Simulation summary

Compound; Space group; System; Method; EA [eV]
aluminum niobate (AlNbO4); Pbcn, No. 60; (010) surface, 16.9 Å thick film; PBE0; 3.33
Pb6S5Se; C2/m; (100) surface, 19.2 Å film; RPBE; 3.79
Ga3SeS2; C2/m, No. 12; 2D form, 3L; RPBE+D4; 3.66
magnesium germanium nitride (MgGeN2); P3m1, No. 156; (11-20) surface, 6.4 Å thick film; PBE+D3; 3.89